compound, space group, system, functional, remark, result
Zn-Sn-Bi compound ZnSnBi2, I-42d, "substitutional indium impurity at the tin site, site fraction 1/8", LDA, -, DOS within ~0.4 eV of EF 0.190 states/eV per atom
Ca-La-Al compound Ca3LaAl8, R3m, "neutral aluminum-site vacancy (site 2 of 4), periodic cell with 48 atoms", HSE06, -, DOS within ~0.4 eV of EF 0.429 states/eV per atom
Hf-Ir-Cu compound Hf4Ir3Cu, I4/mmm, -, r²SCAN-L, -, DOS within ~0.4 eV of EF 0.588 states/eV per atom
V6RhCu, Pm-3, -, optB88-vdW, -, DOS within ~0.4 eV of EF 1.090 states/eV per atom
Ca2IrAgC, P4/mmm, "neutral Xe interstitial, 30-atom cell", HSE06, -, DOS within ~0.4 eV of EF 0.266 states/eV per atom
platinum palladium telluride (PtPd3Te8), P-3m1, "substitutional iron impurity at the palladium site (site 2 of 2), site fraction 1/9", r²SCAN+rVV10, -, DOS within ~0.4 eV of EF 0.445 states/eV per atom
Pd3Ni4Ge4, Imm2, "Al substituting for Ge (9-fold site), 1 in 12", PBEsol, -, DOS within ~0.4 eV of EF 0.448 states/eV per atom
V-Rh compound V7Rh, I4/mmm, "substitutional molybdenum impurity at the vanadium site (next to 1 Rh and 13 V), site fraction 1/28", MS1, -, DOS within ~0.4 eV of EF 0.943 states/eV per atom
anti-ThCr2Si2-type BiLa2O2, -, "substitutional fluorine impurity at the oxygen site, site fraction 1/10", optPBE-vdW, -, DOS within ~0.4 eV of EF 0.198 states/eV per atom
LaNiIn, P31m, "Pd substituting for Ni (6-fold site), 1 in 9", PBEsol, -, DOS within ~0.4 eV of EF 0.713 states/eV per atom
CsCl-type CoSi, Pm-3m, "Pd substituting for Co, 1 in 16", WC, -, DOS within ~0.4 eV of EF 0.689 states/eV per atom; spin polarization near EF -32.41 %; maximum atom-resolved spin moment 0.503 μ_B
niobium vanadium carbide (Nb2V2C3), R3m, -, r2SCAN, -, DOS within ~0.4 eV of EF 0.553 states/eV per atom
Y8Ge5Sn, I-4, -, r²SCAN+D3(BJ), -, DOS within ~0.4 eV of EF 0.384 states/eV per atom
scandium tin telluride (ScSnTe), P4/nmm, "substitutional titanium impurity at the scandium site, site fraction 1/8", PBEsol, -, DOS within ~0.4 eV of EF 0.471 states/eV per atom
Sc4Ag2ZnGa, R-3m, "Hf substituting for Sc (next to 4 Ag, 3 Ga and 1 Zn), 1 in 16", PBEsol, -, DOS within ~0.4 eV of EF 0.948 states/eV per atom
hafnium molybdenum silicide (HfMoSi), P-62m, -, BEEF-vdW, -, DOS within ~0.4 eV of EF 0.888 states/eV per atom
thallium vanadium fluoride (Tl2VF6), Fm-3m, "neutral fluorine interstitial, periodic cell with 36 atoms", r2SCAN, "doubtful: the run may have ended in a false, metastable or unconverged electronic or spin state", DOS within ~0.4 eV of EF 0.329 states/eV per atom
titanium niobium germanide (TiNb2Ge6), C222, "neutral niobium-site vacancy, periodic cell with 36 atoms", r2SCAN, -, DOS within ~0.4 eV of EF 0.345 states/eV per atom
AgCu2O4, C2/c, "Pt substituting for Cu, 1 in 8", AM05, -, DOS within ~0.4 eV of EF 0.415 states/eV per atom
Sc4Hf3ZrN8, R-3m, "C substituting for N (next to 2 Hf, 3 Sc and 1 Zr), 1 in 16", PBEsol, -, DOS within ~0.4 eV of EF 0.210 states/eV per atom
Ir3RhSn2, Pmn21, -, vdW-DF3-opt2, -, DOS within ~0.4 eV of EF 0.613 states/eV per atom
Cu3SbS4, Fmm2, -, r2SCAN, -, DOS within ~0.4 eV of EF 0.231 states/eV per atom
barium iridium copper oxide (Ba2IrCuO6), Fm-3m, -, LDA, -, DOS within ~0.4 eV of EF 0.928 states/eV per atom; spin polarization near EF -0.38 %; maximum atom-resolved spin moment 0.092 μ_B
Mg-Y-Ag-Au compound Mg2Y2AgAu3, I4mm, -, PBEsol, -, DOS within ~0.4 eV of EF 0.535 states/eV per atom; isotropic shear modulus μ (Hill approximation) 31.61 GPa; isotropic Young's modulus in the Voigt–Reuss–Hill (VRH) scheme 84.09 GPa; maximum phonon frequency at Γ (simulation cell) 233.1 1/cm; formation energy referenced to the P4/mmm phases of MgYAu2 and MgYAg2 -6.803 meV per atom; ν (Hill average) 0.330
Pd7InSb2, I4/mmm, "neutral Pd vacancy (8-fold site), 30-atom cell", r²SCAN+SOC, -, DOS within ~0.4 eV of EF 0.358 states/eV per atom
La2AgGa2, C2/m, -, r²SCAN+SOC, -, DOS within ~0.4 eV of EF 0.735 states/eV per atom
Sr-Y-Sn compound SrY2Sn9, P4/mmm, -, PBEsol, -, DOS within ~0.4 eV of EF 0.469 states/eV per atom
Nb-Mo compound NbMo3, Fm-3m, -, r²SCAN+rVV10, -, DOS within ~0.4 eV of EF 0.498 states/eV per atom
CaIrSn3, I4mm, -, PBEsol, -, DOS within ~0.4 eV of EF 0.408 states/eV per atom
BaCaIr2N2, P-4m2, "neutral Ir interstitial, 24-atom cell", AM05, -, DOS within ~0.4 eV of EF 0.343 states/eV per atom
cobalt hafnium fluoride (CoHfF6), Fm-3m, "substitutional iron impurity at the cobalt site, site fraction 1/4", PBEsol, -, DOS within ~0.4 eV of EF 0.509 states/eV per atom; spin polarization near EF -100 %; total spin moment ms of the cell 13 μ_B; maximum atom-resolved spin moment 3.707 μ_B
Y-Zn-In compound YZnIn2, P4/mmm, -, HSE06, -, DOS within ~0.4 eV of EF 0.296 states/eV per atom